Calculated properties

We ran r²SCAN with HSE06 band edges on N at the O position (N_{O}) in YMo2SbO9 [C2/c] (site 8f at 0.19 0.41 0.92, in the growth that favours it most) and found that its formation energy (E_F = E_g/2) is 2.75 eV.